When BaTiMnP2O (Pmmm) is calculated with hybrid DFT (HSE06) (remark: doubtful), the lowest Γ-point phonon frequency excluding acoustic modes (imaginary reported as negative) is 62.57 cm⁻¹.
When BaAu2P4 (Fddd) is calculated with r²SCAN+rVV10, the enthalpy of formation is -0.57 eV/atom.
We ran DFT (r2SCAN) on Ag$_{2}$VPO$_{6}$ (C2/m) (+2% biaxial strain in the (010) plane, other dimensions held) and found that its average distance from each atom to its closest neighbor is 1.717 Å, its shortest bond length from V to its first coordination sphere is 1.622 Å and its maximum first-shell bond length around vanadium is 1.694 Å.
When K$_{2}$AuBi (Cmcm) is calculated with r²SCAN+D3(BJ), the enthalpy of formation is -0.51 eV/atom.